Crystal & System & Functional & Remark & Minimum segregation energy over all sites, relative to a substitutional site in bulk Mo (negative if bound) [eV] \\
\hline
Nb at the Σ13 (510)[001] symmetric tilt grain boundary in bcc Mo & solute concentration at the boundary of 1 atom/0.76 nm² & r2SCAN & this method missed its lab check & -0.44 \\